Simulation summary

[HSE06] InGa2Al2P5 in Cm: calculated widest band gap in the vicinity of the Fermi level = 2.214 eV, calculated HOMO-LUMO gap = 2.214 eV
[HSE06] InMoO4F in C2/m, As substituting for O (site 3 of 3), 1 in 16: calculated widest band gap in the vicinity of the Fermi level = 2.093 eV, calculated HOMO-LUMO gap = 2.093 eV, total spin magnetic moment of the cell = 1 Bohr magnetons, highest spin magnetic moment among all atomic sites = 0.435 Bohr magnetons
[HISS] RbLiBr2 in #129, Br-site Se (6-fold site), 1 out of 16 (remark: doubtful: the cell's symmetry or starting geometry may have kept it from a lower structure): calculated widest band gap in the vicinity of the Fermi level = 3.846 eV, calculated HOMO-LUMO gap = 0.000 eV
[r²SCAN] InAl3P2As2 in #115, Al-site Si (next to 2 As and 2 P), 1 out of 12: calculated widest band gap in the vicinity of the Fermi level = 1.401 eV, calculated HOMO-LUMO gap = 0.000 eV
[GW (G₀W₀@r2SCAN)] WCl3Br in #12, Cl-site I (2-fold site), doped with 4.17% iodine (remark: doubtful): calculated widest band gap in the vicinity of the Fermi level = 1.222 eV, calculated HOMO-LUMO gap = 1.222 eV
[PBEsol0] InGa3P4 in #38: calculated widest band gap in the vicinity of the Fermi level = 2.461 eV, calculated HOMO-LUMO gap = 2.461 eV
[DSH] Mg3Nb2O7F in #8, widely separated impurity pair (remark: doubtful): calculated widest band gap in the vicinity of the Fermi level = 3.611 eV
[GGA-PBEsol] BaAgBiTe3 in #11: calculated widest band gap in the vicinity of the Fermi level = 0.687 eV, calculated HOMO-LUMO gap = 0.687 eV
[DD-PBE0] Cd5ZnSe5Te in P3, As substituting for Se (site 2 of 3), 1 in 15 (remark: doubtful: the k-mesh, or the interpolation on it, may be too coarse): calculated widest band gap in the vicinity of the Fermi level = 0.582 eV
[GGA-PBEsol] InAl2As2Sb in #119, As-site Si, 1 out of 10: calculated widest band gap in the vicinity of the Fermi level = 0.676 eV, calculated HOMO-LUMO gap = 0.000 eV
[B3LYP] YInAl6N8 in #6: calculated widest band gap in the vicinity of the Fermi level = 3.637 eV, calculated HOMO-LUMO gap = 3.637 eV
[HSE06] BaRhO6I in P312, neutral He interstitial, 27-atom cell: calculated widest band gap in the vicinity of the Fermi level = 3.522 eV, calculated HOMO-LUMO gap = 3.522 eV